First-principles data

Compound	Space group	System	Method	Remark	Result
Li2ClI	I-42d	+3% biaxial strain in the (001) plane	GGA-PBEsol	-	lowest zone-center optical phonon frequency (negative if imaginary) 58.48 1/cm; orientationally averaged electronic relative permittivity ε_r,∞ 3.012; direction-averaged n(0) 1.736; extraordinary minus ordinary refractive index 0.004
wurtzite boron nitride	-	-	MACE-MPA-0+D3(BJ) (machine-learned potential)	-	lowest zone-center optical phonon frequency (negative if imaginary) 486.7 1/cm
Y2NiZnSi2	Pmm2	under an applied pressure of 5 GPa	PET-OMat-S (machine-learned potential)	doubtful: it relaxed to a cell whose proportions differ from the given one's by over 8%	volume per atom 17.7 Å^3/atom
monosilane (SiH4)	I-43m	-	HSE06+D3	-	computed minimum direct band gap 8.345 eV
Zr3Ti3MnCo2Pd3	Cmm2	-	AM05	doubtful: it includes the strain energy of another functional's geometry	formation enthalpy -0.45 eV/atom
AgAl4	R-3m	cell parameters taken from CoAl4	PET-OMat-S (machine-learned potential)	without LO-TO splitting	maximum zone-center phonon frequency (no LO-TO splitting) 430 1/cm
BaAg2	P6/mmm	-	r²SCAN	doubtful	mean nearest-neighbour distance 3.053 Å
SrIn3	R-3m	-	r²SCAN	-	volume per atom 30.7 Å^3/atom
AlSiTe	R-3m	-	r2SCAN+rVV10	-	reciprocal of the direction-averaged inverse hole effective mass 0.345 m_0
VB4	Immm	-	GGA-PBEsol	-	lowest zone-center optical phonon frequency (negative if imaginary) 419.6 1/cm
Sr2PdPtSb2	Pc	cell parameters taken from Sr2PdPtAs2	r²SCAN	-	lowest zone-center optical phonon frequency (negative if imaginary) 45.10 1/cm
beta-bismuth(III) arsenate	-	-0.5% biaxial strain parallel to (110)	r²SCAN	without LO-TO splitting	maximum zone-center phonon frequency (no LO-TO splitting) 811 1/cm
In3Al2N2P3	R3m	ε_[1-100] = -1.2%, uniaxial	r²SCAN	-	average lateral strain 0.350 %
TiTa2W3	P4/mmm	-	optB86b-vdW	-	electronic density of states near the Fermi level (within about 0.2 eV) 1.056 states/eV per atom
Hf2ZrTaN4	Pmm2	-	TM	-	electronic density of states near the Fermi level (within about 0.2 eV) 0.346 states/eV per atom
Ba2Mg2CuAg	Imma	-	HSE12s	-	computed bandgap energy 0.00 eV
SnGe2C	R3m	-	r²SCAN	-	formation enthalpy 0.45 eV/atom
Li2CdBr4	P-42m	-	r²SCAN	-	formation enthalpy -1.53 eV/atom
LiSeAsS	Pm	-	r²SCAN	-	lowest zone-center optical phonon frequency (negative if imaginary) 104.4 1/cm
SrCu	R-3m	-3% strain along the [0001] axis, no transverse cell relaxation	r²SCAN	-	lowest zone-center optical phonon frequency (negative if imaginary) 71.50 1/cm
MgBeZn4S6	P3m1	-	LAK	doubtful: it includes the strain energy of another functional's geometry	formation enthalpy -1.19 eV/atom
Pb5SSe3Te	R3m	-	HSE	doubtful	reciprocal of the direction-averaged inverse hole effective mass 0.141 m_0
Cd2Mg2STe3	P3m1	-	AM05	-	computed bandgap energy 1.11 eV
Ag2TiSe3	Imm2	-	GGA-PBEsol	-	reciprocal of the direction-averaged inverse hole effective mass 0.622 m_0; polycrystalline shear modulus in the Voigt-Reuss-Hill approximation 8.38 GPa; Young's modulus (Voigt–Reuss–Hill average) 24.00 GPa; Poisson's ratio (Hill) 0.432; longitudinal sound speed in the polycrystalline material 3.548 km s⁻¹